1. beta-gallia, Cr dopant on a Ga site, on the Ga site with 6 O neighbours at a mean 2.00 Å, net spin 1 μB at charge +2 and 2 μB at charge +1, in a metastable form at charge +2: HISS (remark: may be a broken-symmetry spin state; such values missed their lab check) emission width at 0 K (electron capture at charge +2) 0.60 eV